DFT results

Ta3NbAs2P2 (Cm) | r2SCAN | E_f -0.84 eV per atom
GaAlPAs (P3m1), neutral Al-on-P antisite, 36-atom cell, from the pure elements | HSE06 (remark: doubtful: it includes the strain energy of another functional's geometry) | energy of formation 4.31 eV